Calculations on Co substituting for Ga in InGaZnO4 in R3m (1 in 4) with PBEsol+U yield a net spin moment of the cell of 2 μB and a largest spin moment on one atom of 1.966 μB. Calculations on hexagonal YH<sub>3</sub>O<sub>3</sub>(0001) (8.7 Å film) with DFT (r2SCAN) yield an ionization potential of 5.63 eV. With DFT-PBEsol, we obtain for Ni substituting for Co in a sheet of CoO2 (1 in 12) a work function of 7.57 eV. Calculations on monoclinic ScCr<sub>2</sub>Te<sub>4</sub>(001) in #12 (12.2 Å film) with DFT (r2SCAN) yield a density of states within about 0.2 eV of the Fermi level of 0.416 states/eV per atom, a spin polarisation near the Fermi level of 81.12 % and a largest spin moment on one atom of 3.457 μB. Calculations on a neutral vacant Zr site (site 2 of 2) in monoclinic Zn<sub>3</sub>Al<sub>2</sub>Zr<sub>3</sub>N<sub>8</sub> in #8 (32-atom cell) with HSE03 yield a calculated widest gap near the Fermi level of 0.859 eV, a calculated gap between filled and empty levels of 0.000 eV, a net spin moment of the cell of 4 μB and a largest spin moment on one atom of 0.886 μB. With HSEsol+SOC, we obtain for cubic NbW<sub>2</sub>Mo(110) in #225 (11.2 Å film) a work function of 4.81 eV. With DFT (r2SCAN), we obtain for a neutral He interstitial defect in tetragonal Sr<sub>2</sub>AuAg<sub>3</sub>Al<sub>4</sub> in #115 (30-atom cell) a largest shift of a host atom of 0.171 Å. With hybrid DFT (HSE06), we obtain for monoclinic Ba<sub>2</sub>SrSn<sub>2</sub>Sb<sub>4</sub> in #12 a calculated band gap of 0.00 eV. With TM, we obtain for a neutral Sc-on-Y antisite in YScGe2 in Pmc21 (32-atom cell) a density of states within about 0.4 eV of the Fermi level of 0.498 states/eV per atom. With WC, we obtain for a film with its surfaces parallel to the (110) planes of W<sub>3</sub>GeSi<sub>5</sub> (about 9 Å thick) a density of states within about 0.2 eV of the Fermi level of 0.479 states/eV per atom. Calculations on the (100) surface of Cs2CuMnCl6 in I4/mmm (7.2 Å film) with hybrid DFT (HSE06) yield an ionization potential of 6.17 eV. Calculations on a (001)-oriented surface of monoclinic AlNbO<sub>4</sub> (aluminum niobate) in #13 (4.9 Å film) with HSE03 yield an ionization potential of 7.73 eV. Calculations on a neutral Cl-on-Br antisite defect in cubic Li<sub>4</sub>Cl<sub>3</sub>Br in #221 (32-atom cell) with RS-DDH yield a calculated widest gap near the Fermi level of 8.567 eV and a calculated gap between filled and empty levels of 8.567 eV. With r2SCAN+rVV10, we obtain for the (111) surface of Mg6Si2N in Fm-3m (4.9 Å film) (remark: doubtful) a density of states within about 0.2 eV of the Fermi level of 0.390 states/eV per atom. Calculations on monoclinic Al<sub>5</sub>P<sub>4</sub>As(010) in #8 (7.8 Å film) with DFT-PBEsol yield an ionization potential of 5.70 eV. Calculations on a neutral W vacancy (site 2 of 2) in Ta2W2S3Se5 in P3m1 (48-atom cell, from the pure elements) with r2SCAN+rVV10 yield a formation energy of 5.32 eV.